Calculated properties

r2SCAN shifted to the HSE06 gap run on K2 O4 Pu1 (space group I4/mmm) finished: refractive index at 589 nm (E ⊥ c) = 1.98, refractive index along the c axis at 589 nm = 1.95
r²SCAN run on WFePt2 (space group P4/mmm) finished: magnitude of the Fe spin magnetic moment with spin-orbit coupling = 3.27 Bohr magnetons, magnitude of the Pt spin magnetic moment with spin-orbit coupling = 0.19 Bohr magnetons
r²SCAN run on Mg2 Ti1 (space group P3̄m1) finished: shear modulus = 29.4 GPa, elastic modulus (E) = 75.5 GPa, Poisson's ratio (μ) = 0.28, calculated density = 2.62 g/cm^3, B = 57.3 GPa, universal elastic anisotropy (AU) = 1.6
r²SCAN run on N3 Ti4 Zn1 (space group P6₃/mmc) finished: plasma frequency ωp = 3.14 eV, rms electron group velocity at EF = 2.81 ×10⁵ m/s, ρ·λ = 14.8 ×10⁻¹⁶ Ω m², lowest free-carrier plasma energy = 2.73 eV, maximum Drude plasma frequency = 3.33 eV, resistivity–mean free path product along the best axis = 13.0 ×10⁻¹⁶ Ω m²
r2SCAN+rVV10 shifted to the HSE06 gap run on O1 Po1 Ra2 (space group P4/nmm) finished: computed absorption onset energy minus bandgap = 0.15 eV, threshold energy for direct absorption of 10 per micrometer = 3.19 eV, absorption coefficient at 589 nm from direct transitions = 0.00 per μm, limiting efficiency of a 0.5-micrometre-thick solar cell based on the direct absorption spectrum = 10.0 %
r²SCAN run on O3 Sn1 Tl2 (space group Pnma) finished: hole eff. mass (b direction) = 0.32 mₑ, hole effective mass along [100] = 1.9 mₑ, mh* (∥ c) = 2.5 mₑ
HSE06 run on As1 Ca1 Se3 (space group P1) finished: computed E_gap = 1.7 eV
r²SCAN run on Gd7 O12 Y1 (space group I2₁2₁2₁) finished: elastic stiffness C11 = 209 GPa, elastic stiffness C12 = 110 GPa, elastic stiffness C13 = 110 GPa, elastic stiffness C22 = 207 GPa, elastic stiffness C23 = 109 GPa, elastic stiffness C33 = 209 GPa
r2SCAN+rVV10 run on Bi1 Pd1 Tb1 (space group F4̄3m) finished: cell volume per atom = 25 Å3/atom
r²SCAN run on Ga3 In8 (space group C2/m) finished: distance between nearest gallium atoms = 2.61 angstrom, distance between the nearest indium and gallium atoms = 2.81 angstrom
r²SCAN run on Ge1 Pd5 Sc2 (space group Pbam) finished: mean atoms-in-molecules (AIM) charge on Sc = 1.66 e, mean atoms-in-molecules (AIM) charge on Pd = -0.67 e, mean atoms-in-molecules (AIM) charge on Ge = 0.02 e
r²SCAN run on B2 S4 Sn1 (space group P2₁/c) finished: enthalpy of formation = -0.5 eV per atom
r²SCAN run on Ba1 O6 Sb1 Sr1 Y1 (space group P222) finished: mh* (∥ c) = 2.0 mₑ, hole effective mass along [100] = 2.2 mₑ, hole eff. mass (b direction) = 4.6 mₑ
r²SCAN run on B3 Ba2 O9 Sc1 Zn1 (space group P1̄) finished: occupation n_2p per B atom = 1.0, occupied B 2p band center relative to the valence band maximum = -4.22 eV, occupation n_2p per O atom = 5.1, occupied O 2p band center relative to the valence band maximum = -2.55 eV
r²SCAN run on Cu1 Mg1 Pd1 Y1 (space group F4̄3m) finished: unscreened intraband plasma energy = 6.15 eV, lowest plasmon energy = 12.26 eV, −ε′/ε″ (633 nm) = 2.1, fraction of incident sunlight absorbed by an opaque specimen = 27 %, daylight transmittance of a 10 nm film = 60 %, average imaginary part of the interband relative permittivity (800–2500 nm) = 29
r2SCAN+U run on Cu3 Mg1 O14 V4 (space group P1) finished: enthalpy of formation = -2.0 eV per atom
r²SCAN run on Ca2 Pt1 Rh3 Si4 (space group P4̄m2) finished: reflectivity at 450 nm = 44 %, reflectivity at 550 nm = 56 %, reflectivity at 633 nm = 66 %, reflectivity at 650 nm = 67 %
r²SCAN run on Co1 Ni5 Se8 (space group F4̄3m) finished: plasma frequency ωp = 2.87 eV, rms electron group velocity at EF = 3.83 ×10⁵ m/s, ρ·λ = 25.4 ×10⁻¹⁶ Ω m², spin polarization of the current = -44 %
r²SCAN run on Ag1 Cu2 La3 (space group P4/mmm) finished: unscreened intraband plasma energy = 4.73 eV, lowest principal unscreened plasma frequency = 4.08 eV, lowest plasmon energy = 10.84 eV, −ε′/ε″ (633 nm) = 0.23, fraction of incident sunlight absorbed by an opaque specimen = 41 %, daylight transmittance of a 10 nm film = 32 %
r²SCAN run on O51 Y2 Zr24 (space group Pmm2) finished: mean atoms-in-molecules (AIM) charge on Y = 2.17 e, mean atoms-in-molecules (AIM) charge on Zr = 2.70 e, mean atoms-in-molecules (AIM) charge on O = -1.36 e
r²SCAN run on F4 O2 Rb2 U1 (space group C2/m) finished: occupation n_2p per O atom = 4.5, occupied O 2p band center relative to the valence band maximum = -1.77 eV, occupation n_2p per F atom = 5.5, occupied F 2p band center relative to the valence band maximum = -2.41 eV
r2SCAN+U run on Co1 Na2 O4 Pd1 (space group P2/m) finished: depth of the other spin channel's band edge below the valence band maximum = 1.18 eV, opposite-spin conduction band edge above the CBM = 0.37 eV
r²SCAN run on B1 Ca2 N3 Sr1 (space group P4/mmm) finished: enthalpy of formation = -1.2 eV per atom
r²SCAN run on B1 Co2 (space group Fddd) finished: fractional change in magnetic moment per fractional change in volume = 0.81, B = 279 GPa